AlSiP3 (Pnma), (001) surface, 6.1 Å film / r2SCAN / ionization potential 5.33 eV
GeSc₂Te₄ (I4̄m2), (100) surface plane, 8.7 Å film / r2SCAN / ionization potential 4.85 eV
SrTe (P6₃/mmc), (101̄0) surface plane, 4.0 Å film / PBEsol / ionization potential 4.58 eV
ZnCN2 (I-42d), (110) surface, 15.5 Å film / HSE06 / ionization potential 6.91 eV
Ga3BNAs3 (Cm), (010) surface, 3.7 Å film / PBEsol / ionization potential 5.35 eV
CoO₈Cl₂ (R3̄), two-dimensional crystal, 2 layers / rVV10 / ionization potential 7.42 eV
ScSbSeTe₂ (C2/m), two-dimensional crystal, 1 layer / MS1 / ionization potential 5.33 eV
Cd₄ZnS₃Se₂ (Cm), (010) surface plane, 6.2 Å film / vdW-DF-cx / ionization potential 5.79 eV
InGaAsSb (P2221), (110) surface, 17.3 Å film / r2SCAN / ionization potential 4.83 eV
Al₂Ge₂O₇ (C2/c), (001) surface plane, 9.1 Å film / PBEsol / ionization potential 7.97 eV
CaSn2S5 (P-1), (110) surface, 7.7 Å film / OFR2 / ionization potential 6.19 eV
PbAt2 (R-3m), sheet, 3 layers / r2SCAN+rVV10+SOC / ionization potential 5.08 eV
SrYAuSe₃, (010)-oriented film, about 8 Å thick (on the ordered crystal's own axes), with S for the outermost Se / GAM / ionization potential 5.46 eV
Ga₂Ge₂O₇ (P2₁/c), (010) surface plane, 9.7 Å film / r2SCAN+D3(BJ)-ATM / ionization potential 8.15 eV
CaO₄Cl₂, neutral missing chlorine atom (v_Cl) in a sheet, 28-atom cell / PBEsol (remark: doubtful) / ionization potential 4.09 eV
BeZn₃SeTe₃ (Cm), (010) surface plane, 6.2 Å film / PBEsol+D3(BJ) / ionization potential 5.54 eV
SnPt₂O₆ (C2/m), two-dimensional crystal, 2 layers / r2SCAN+D3(BJ) / ionization potential 7.36 eV
HfSnS4, sheet / PBEsol / ionization potential 6.67 eV
ScBi₄SbTe₉ (Cm), two-dimensional crystal, 1 layer / HSE06+D3(BJ) (remark: doubtful) / ionization potential 5.73 eV
Al₄P₂AsSb (P3m1), (112̄0) surface plane, 8.0 Å film / r2SCAN+rVV10 / ionization potential 5.41 eV
Li₂SeI₆ (R3̄), two-dimensional crystal, 1 layer / HISS+SOC / ionization potential 7.00 eV
Na₂TiTeO₆ (R3̄), (112̄0) surface plane, 10.8 Å film / r2SCAN / ionization potential 7.07 eV
ZrF4 (Ccce), sheet, 3 layers / r2SCAN+D3(BJ) / ionization potential 10.35 eV
GaBAs₂ (P3m1), (112̄0) surface plane, 14.6 Å film / r2SCAN / ionization potential 4.52 eV